| Compound | Symmetry | System | Method | Result |
|---|---|---|---|---|
| LiTiIrSn | F-43m | on the lattice of LiHfIrSn | DD-PBE0 | theoretical lowest direct band-gap energy E_dir 1.691 eV |
| dry ice (CO2) | - | at 1 GPa | DD-RSH-CAM | theoretical lowest direct band-gap energy E_dir 12.54 eV |
| C2H5N11O2 | P-1 | at 3 GPa | M05-2X | theoretical lowest direct band-gap energy E_dir 6.058 eV |
| C16H20S2 | P-1 | at 4 GPa | HSE06+D3(BJ) | theoretical lowest direct band-gap energy E_dir 3.087 eV |
| CH3SiNO | Pnma | +1% biaxial strain in the (001) plane | HSE06+D3 | theoretical lowest direct band-gap energy E_dir 7.214 eV; strain energy per atom 0.143 meV atom⁻¹; mean biaxial stress (tension positive) 0.136 GPa |
| BaScSiF | P4/nmm | - | LDA | theoretical lowest direct band-gap energy E_dir 0.473 eV |
| Pb6CdSTe6 | R3m | +1% biaxial strain in the (0001) plane | HSE06 | theoretical lowest direct band-gap energy E_dir 1.031 eV |
| LuScH2ClI3 | P3m1 | - | HSE06+D3 | theoretical lowest direct band-gap energy E_dir 3.129 eV |